Simulation summary

HfTaNi6 intermetallic in No. 187, neutral Ni-site vacancy (site 2 of 2), 24-atom cell, from the pure elements | r²SCAN-L (remark: doubtful: it includes the strain energy of another functional's geometry) | energy of formation: 1.7 eV
chromium mercury oxide (CrHg5O6) in No. 15, neutral Hg-site vacancy (site 2 of 3), 24-atom cell, from the pure elements | r²SCAN | energy of formation: 1.5 eV
ordered WS1.5Se0.5 in No. 44, neutral Se-site vacancy, 24-atom cell, from the pure elements | r²SCAN+D3(BJ) | energy of formation: 3.1 eV
Ga6AlP5As2 in Cm, neutral P vacancy (site 5 of 5), 42-atom cell, from the pure elements | r²SCAN+D3(BJ)-ATM | energy of formation: 4.3 eV
TiPtSe3Te in No. 156, neutral Se-on-Te antisite, 24-atom cell, from the pure elements | r²SCAN+D3(BJ) | energy of formation: -0.3 eV
vanadium fluoride (VF3) in No. 221, neutral Cu at an interstitial site, 32-atom cell, F-rich | r²SCAN+D3(BJ) | energy of formation: 2.2 eV
SnGe5Se3Te3 in Cm, neutral Sn interstitial, 36-atom cell, from the pure elements | rSCAN (remark: doubtful: it includes the strain energy of another functional's geometry) | energy of formation: 1.9 eV
C15 ScIr2, neutral Ir-site vacancy, 24-atom cell, Ir-rich | SevenNet-0 (machine-learned potential) | energy of formation: 1.5 eV
SrBiAs in Cmcm, neutral Bi vacancy, 30-atom cell, from the pure elements | vdW-DF3-opt1 (remark: doubtful: it includes the strain energy of another functional's geometry) | energy of formation: 0.9 eV
RuCl2Br in No. 9, neutral Cl-site vacancy (site 1 of 2), 32-atom cell, from the pure elements | r²SCAN+D3(BJ) | energy of formation: 2.8 eV
hafnium zirconium tin sulfide (Hf2Zr2SnS10) in No. 2, neutral Sn-on-Zr antisite, 30-atom cell, from the pure elements | LDA (remark: doubtful: it includes the strain energy of another functional's geometry) | energy of formation: 3.7 eV
La2YSn intermetallic in No. 123, neutral Y-on-Sn antisite, 32-atom cell, from the pure elements | HSE06 (remark: doubtful: it includes the strain energy of another functional's geometry) | energy of formation: 2.9 eV
Ga6Te3Se2S in Cm, neutral S-on-Se antisite (site 1 of 2), 36-atom cell, from the pure elements | r²SCAN+D3(BJ) | energy of formation: -0.3 eV
ZrPtPdIn intermetallic in No. 216, neutral Pt-on-In antisite, 32-atom cell, from the pure elements | r²SCAN | energy of formation: 0.1 eV
InGa3P3As in No. 38, neutral H at an interstitial site, 32-atom cell, from the pure elements | MACE-MPA-0 (machine-learned potential) | energy of formation: 1.0 eV
YbRu2Si2 in I4/mmm, neutral Yb vacancy, 25-atom cell, from the pure elements | BEEF-vdW | energy of formation: 4.2 eV